formula & space group & case & functional & remark & result \\
\hline
sapphire (aluminum(III) oxide) & - & C_Al-La_Al, charge -1, atom: O with 3 Al at 1.77 to 1.86 Å and 1 La at 3.01 Å, 2.5 Å from the defect & r2SCAN ΔSCF & such values missed their lab check & O 1s binding energy shift with respect to the pristine bulk -1.86 eV; O 1s BE shift due to initial-state effects, relative to the perfect lattice -1.72 eV; final-state contribution to the O 1s core-level shift relative to the perfect crystal -0.14 eV \\
amorphous HfO2 on amorphous In3GaZn2O8 & - & O atom (bonded to 1 In at 2.02 Å and 2 Hf at 2.05 to 2.17 Å; 2.3 Å from the defect's centre; 0.3 Å into the amorphous In3GaZn2O8 from the interface) at an O vacancy (charge +2; 0.7 Å into the amorphous In3GaZn2O8 from the interface) in a stack & r2SCAN ΔSCF on HSE06 geometries & atoms' shifts narrowly missed their lab check; one small model of the interface & defect-induced shift in the O 1s binding energy of the same atom 0.74 eV \\
Hf0.5Zr0.5O2 (orthorhombic, (100) orientation) on SiO2 (amorphous) & - & O atom (bonded to 2 Si at 1.70 to 1.75 Å, 1 Zr at 2.33 Å and 1 Hf at 2.59 Å; 2.3 Å from the defect's centre; 0.2 Å into the amorphous SiO2 from the interface) at an O vacancy (charge 0; 0.4 Å into the orthorhombic Hf0.5Zr0.5O2 from the interface) in a stack & HSE06 ΔSCF & atoms' shifts narrowly missed their lab check; one small model of the interface; the alloy is an ordered stand-in; includes this model's interface dipole & O 1s core-level shift from the average line within undefected orthorhombic-phase Hf0.5Zr0.5O2 2.09 eV \\
amorphous In-Ga oxide (In:Ga = 1:1) & - & O atom (of a hydroxyl; neighbours In at 2.22 Å (which has 5 O), In at 2.23 Å (5 O), In at 2.23 Å (6 O); H at 1.019 Å; 1.02 Å from the defect) at interstitial H (charge +1; as a hydroxyl; nearest metals Ga at 2.4 Å, In at 2.6 Å, In at 2.6 Å, In at 2.7 Å and In at 2.9 Å) & LAK ΔSCF on r2SCAN geometries & a learned potential made the glass; without the cell's charged background, about 0.2 eV higher per unit of positive charge & E_B(O 1s) − ⟨E_B(O 1s, defect-free film)⟩ 1.54 eV \\
Al2O3 film on a cation-terminated (001) In0.5Ga0.5As substrate & - & O atom (bonded to 2 Al at 1.71 to 2.11 Å and 1 Ga at 1.85 Å; 1.5 Å from the defect's centre; 0.9 Å into the amorphous Al2O3 from the interface) at an O vacancy (charge +2; at the interface) in a stack & PBEsol ΔSCF on HSE06 geometries & atoms' shifts narrowly missed their lab check; one small model of the interface; the alloy is an ordered stand-in & O 1s core-level shift with respect to the mean binding energy in the interior of a-Al2O3 without the defect -0.52 eV; initial-state (IS) core-level shift ΔE_IS of O 1s, with the mean binding energy inside the defect-free amorphous Al2O3 taken as zero 0.34 eV; final-state relaxation component of the oxygen 1s photoemission shift from the average line inside the amorphous Al2O3 before the defect is introduced -0.86 eV \\
hexagonal lanthanum sesquioxide & P-3m1 & Bi_La center, charge -2, atom: O with 3 La at 2.26 to 2.34 Å, 3.4 Å from the defect & r2SCAN ΔSCF & such values missed their lab check; metastable, as the same atoms form a lower defect & O 1s XPS chemical shift vs. the equivalent site in the defect-free crystal -0.66 eV; O 1s XPS chemical shift vs. the mean of all oxygen sites in the defect-free crystal -0.53 eV; initial-state O 1s binding-energy shift with respect to the corresponding site in the pristine crystal -0.59 eV; final-state contribution to the O 1s core-level shift relative to the same site in the perfect crystal -0.07 eV \\
amorphous In-Ga oxide (In:Ga = 1:2) & - & O atom (neighbours Ga at 1.84 Å (which has 5 O), Ga at 1.90 Å (5 O), In at 2.12 Å (6 O)), defect-free, quenched sample 4 & r2SCAN ΔSCF & not checked against measurements; a learned potential made the glass & E_B(O 1s) − ⟨E_B(O 1s, defect-free film)⟩ -0.26 eV \\
amorphous In-Ga-Zn oxide (In:Ga:Zn = 1:4:1) & - & O atom (neighbours Ga at 1.80 Å (which has 4 O), Zn at 1.89 Å (4 O), Zn at 1.95 Å (3 O); 2.41 Å from the defect) at an O vacancy holding one H (charge +1; as H on metal; the missing O was bonded to 1 In, 1 Ga and 1 Zn; nearest metals Ga at 2.1 Å, Zn at 2.1 Å, In at 2.7 Å, Ga at 2.7 Å and Zn at 3.1 Å) & LAK ΔSCF on r2SCAN geometries & not checked against measurements; a learned potential made the glass; without the cell's charged background, about 0.2 eV higher per unit of positive charge & E_B(O 1s) − ⟨E_B(O 1s, defect-free film)⟩ -0.47 eV \\
a-HfO2/a-InGa3Zn2O8 stack & - & O atom (bonded to 1 H at 0.97 Å and 2 Ga at 1.83 to 1.99 Å; bonded to the added H; 3.1 Å into the amorphous InGa3Zn2O8 from the interface) at Sn on Ga's site with added H (charge +2; 2.3 Å into the amorphous InGa3Zn2O8 from the interface) in a stack & PBEsol ΔSCF on HSE06 geometries & atoms' shifts narrowly missed their lab check; one small model of the interface; includes a wider rearrangement of the stack; atoms move off their sites & O 1s core-level shift with respect to the mean binding energy in the interior of a-InGa3Zn2O8 without the defect 1.27 eV; initial-state (IS) core-level shift ΔE_IS of O 1s, with the mean binding energy inside the defect-free amorphous InGa3Zn2O8 taken as zero 0.45 eV; final-state relaxation component of the oxygen 1s photoemission shift from the average line inside the amorphous InGa3Zn2O8 before the defect is introduced 0.82 eV \\
amorphous HfO2 between TiN(111) electrodes with 5.2 more O per nm² & - & O atom (bonded to 1 Hf at 2.09 Å and 3 Ti at 2.12 to 2.19 Å; 1.3 Å outside the electrode's outer plane) in a stack & LAK ΔSCF on r2SCAN geometries & atoms' shifts narrowly missed their lab check; one small model of the interface; the stack has a lower, rebuilt form; the shift's zero is unsure by a few tenths of an eV & O 1s BE shift (reference: mean peak position in amorphous HfO2, 3–5.5 Å from the metal) -0.52 eV \\
HfSiO4 & I41/amd & Ti on Hf's site next to a vacancy of O, charge 0, atom: O with 1 Si at 1.66 Å, 1 Ti at 2.06 Å and 1 Hf at 2.22 Å, 2.1 Å from the defect & r2SCAN ΔSCF & such values missed their lab check & O 1s binding energy shift with respect to the pristine bulk 0.05 eV; O 1s BE shift due to initial-state effects, relative to the perfect lattice 0.37 eV; final-state contribution to the O 1s core-level shift relative to the perfect crystal -0.32 eV \\
amorphous indium gallium zinc oxide with an atomic ratio of In:Ga:Zn = 5:1:6 & - & O atom (neighbours Ga at 1.92 Å (which has 5 O), Zn at 2.02 Å (4 O), In at 2.20 Å (4 O), In at 2.21 Å (6 O); 3.21 Å from the defect) at an O vacancy holding one H (charge -1; as H on metal; the missing O was bonded to 2 In and 2 Zn; nearest metals Zn at 1.8 Å, In at 1.9 Å, In at 1.9 Å, Zn at 2.5 Å and Zn at 3.1 Å) & r2SCAN ΔSCF & not checked against measurements; a learned potential made the glass; the structure isn't a minimum in HSE06; metals trap two of the electrons, and in HSE06 such forms are almost never as stable as charge +1; without the cell's charged background, about 0.2 eV higher per unit of positive charge & E_B(O 1s) − ⟨E_B(O 1s, defect-free film)⟩ 0.75 eV \\